Calculated properties

According to SCAN+rVV10, Vac_Si (q = 0) (site 2 of 3) in GeSi5C5Sn (No. 3) (24-atom cell, from the pure elements) (remark: doubtful: it includes the strain energy of another functional's geometry) has a formation enthalpy of 2.46 eV.
At the r2SCAN+D3(BJ) level, Vac_Zn (q = 0) in Ca4ZnAl (No. 123) (24-atom cell, from the pure elements) shows a formation enthalpy of 1.11 eV.